## Zn2GaVN4 in Pbca
r²SCAN results
bulk modulus K: 176 GPa